Simulation summary

Calculations on LiLu5Ti2O12 [P21/c] (compare: mixture) with PBEsol yield a band gap in PBEsol of 3.32 eV.